Crystal	Symmetry	Method	Result
Sr-Ir-Cu compound SrIr$_3$Cu$_2$	P6/mmm	r²SCAN	log moment slope with log volume 4.99; hydrostatic bulk modulus 169 GPa
Ca-Pt-Zn compound Ca$_2$Pt$_2$Zn$_{15}$	R$\bar{3}$m	r²SCAN	states at the Fermi level 0.24 per eV per atom
HfTiCSe	P-6m2	r²SCAN	states at the Fermi level 0.23 per eV per atom
Ba$_3$Ce$_2$O$_5$Cl$_2$	I4/mmm	r²SCAN+U shifted to the HSE06 gap	refractive index at long wavelengths 1.91; electronic permittivity 3.64; refractive index at 589 nm 1.99; birefringence at long wavelengths 0.020; birefringence at 589 nm 0.039; onset of direct absorption at 1 per μm 2.43 eV
Cs$_2$MnSnCl$_6$ (cesium manganese tin chloride)	Fm$\bar{3}$m	r²SCAN+U+rVV10	electrons per atom (filled shells, Cs 5p) 6.0; band centre from the valence band top (filled shells, Cs 5p) -7.70 eV; electrons per atom (filled shells, Mn 3d) 5.2; band centre from the valence band top (filled shells, Mn 3d) -3.59 eV; electrons per atom (filled shells, Sn 5s) 1.9; band centre from the valence band top (filled shells, Sn 5s) -4.84 eV
Tb-Ni-Sn compound Tb$_2$Ni$_2$Sn	Immm	r²SCAN	nearest neighbours (Ni–Ni) 2.37 Å; nearest neighbours (Ni–Sn) 2.68 Å; nearest neighbours (Tb–Ni) 2.95 Å
Na3LiTcO5	P-1	r²SCAN	electron density of states mass 11 m_e; effective density of conduction states at 300 K 9.5e+20 per cm³; distance to the next conduction band of its spin 0.02 eV; hole mass 36 m_e; hole density of states mass 16 m_e; effective density of valence states at 300 K 1.7e+21 per cm³
Na$_3$CrNp$_2$N$_6$ (sodium chromium neptunium nitride)	C2/m	HSE06	calculated band gap 1.53 eV